First-principles data

At the GGA-PBEsol level, the Sc<sub>5</sub>Si<sub>3</sub>(101) surface (space group I4/mcm) (9.5 Å thick) shows a N(E) within ~0.2 eV of E<sub>F</sub> of 1.089 states/eV per atom.
At the r²SCAN level, the (110) surface of Ti2TaNi (space group P4/mmm) (8.4 Å film) shows a N(E) within ~0.2 eV of E<sub>F</sub> of 1.148 states/eV per atom.
According to r2SCAN+rVV10, the (101) surface of CaNi2Cu4 (space group I4/mmm) (11.3 Å film) has a N(E) within ~0.2 eV of E<sub>F</sub> of 0.504 states/eV per atom.
According to r²SCAN, a (100) film of SrMgAg5 (about 7 Å thick) (remark: doubtful) has a N(E) within ~0.2 eV of E<sub>F</sub> of 0.340 states/eV per atom.
At the GGA-PBEsol level, the (11-20) surface of BaSrPtSi (space group R3m) (10.7 Å film) shows a N(E) within ~0.2 eV of E<sub>F</sub> of 0.816 states/eV per atom.
According to r2SCAN+SOC, the Ba<sub>2</sub>CuZn(11-20) surface (space group R3m) (6.7 Å thick) (remark: doubtful) has a N(E) within ~0.2 eV of E<sub>F</sub> of 1.045 states/eV per atom.
At the SG4 level, PtNiZn<sub>3</sub> (space group C2/c) shows a N(E) within ~0.2 eV of E<sub>F</sub> of 0.301 states/eV per atom.
At the HSEsol level, Ca<sub>2</sub>CuO<sub>2</sub>Cl<sub>2</sub> (space group I4/mmm) shows a N(E) within ~0.2 eV of E<sub>F</sub> of 0.089 states/eV per atom.
At the LDA level, the Y<sub>3</sub>Sn<sub>7</sub>(100) surface (space group Cmmm) (6.5 Å thick) (remark: doubtful: the cells may differ in a second way, such as a distortion that only some of them made, so their differences needn't come from the stated change) shows a N(E) within ~0.2 eV of E<sub>F</sub> of 0.707 states/eV per atom.
According to r²SCAN, the La<sub>2</sub>Cu<sub>3</sub>Al(10-10) surface (space group P6<sub>3</sub>/mmc) (14.4 Å thick) has a N(E) within ~0.2 eV of E<sub>F</sub> of 0.518 states/eV per atom.
At the GGA-PBEsol level, the Y<sub>6</sub>GeTe<sub>3</sub>Se<sub>2</sub>(010) surface (space group C2/m) (12.4 Å thick) shows a N(E) within ~0.2 eV of E<sub>F</sub> of 0.551 states/eV per atom.
According to WC, the Fe3C-type Pt<sub>3</sub>Si(001) surface (13.8 Å thick) has a N(E) within ~0.2 eV of E<sub>F</sub> of 0.442 states/eV per atom.
According to MS-PBEl, the Mg<sub>2</sub>LaAu<sub>4</sub>Zn(10-10) surface (space group R-3m) (6.5 Å thick) has a N(E) within ~0.2 eV of E<sub>F</sub> of 0.393 states/eV per atom.
According to r²SCAN, the KPtF<sub>6</sub>(11-20) surface (space group R-3m) (3.8 Å thick) has a N(E) within ~0.2 eV of E<sub>F</sub> of 1.767 states/eV per atom.
At the r²SCAN level, Sc3AsTe (space group P21/m) shows a N(E) within ~0.2 eV of E<sub>F</sub> of 0.751 states/eV per atom.
According to r²SCAN, the Au<sub>2</sub>CuSn<sub>4</sub>(110) surface (space group C2/m) (3.9 Å thick) (remark: doubtful) has a N(E) within ~0.2 eV of E<sub>F</sub> of 0.517 states/eV per atom.
At the LDA level, the Ir<sub>8</sub>Ni(110) surface (space group I4/mmm) (11.4 Å thick) shows a N(E) within ~0.2 eV of E<sub>F</sub> of 1.271 states/eV per atom.
According to LDA, a (0001)-oriented film of Pt<sub>3</sub>Au<sub>2</sub> (approx. thickness: 12 Å, orientation: {111} (parent cubic basis), substitution: Pd for outermost Pt) has a N(E) within ~0.2 eV of E<sub>F</sub> of 1.042 states/eV per atom.
According to optB88-vdW, GeSSe (space group Pmm2) (remark: doubtful: it relaxed to a cell whose proportions differ from the given one's by over 8%) has a N(E) within ~0.2 eV of E<sub>F</sub> of 0.150 states/eV per atom, a G<sub>Hill</sub> of 10.49 GPa, a polycrystalline Young's modulus (Hill) of 27.82 GPa and a Poisson's ratio (Voigt–Reuss–Hill average) of 0.326.
According to GGA-PBEsol, the Sr<sub>2</sub>Au<sub>2</sub>Bi(110) surface (space group Cmmm) (4.5 Å thick) has a N(E) within ~0.2 eV of E<sub>F</sub> of 0.395 states/eV per atom.
According to HSE06, a (110)-oriented film of CaLaPdAu (~10 Å thick, outermost Au replaced by Ag) has a N(E) within ~0.2 eV of E<sub>F</sub> of 0.656 states/eV per atom.
According to LDA, the (110) surface of triclinic CuWO4 (space group P-1) (10.3 Å film) (remark: not the ground state) has a N(E) within ~0.2 eV of E<sub>F</sub> of 0.512 states/eV per atom and a largest on-site spin moment of 0.006 μB.
At the GGA-PBEsol level, the (010) surface of WRh2 (space group Pnma) (8.7 Å film) shows a N(E) within ~0.2 eV of E<sub>F</sub> of 0.968 states/eV per atom.
According to r2SCAN+rVV10, YAg<sub>2</sub>In (space group Fm-3m) has a N(E) within ~0.2 eV of E<sub>F</sub> of 0.319 states/eV per atom and a Fermi-surface average of v<sub>F</sub> of 7.718 10⁵ m/s.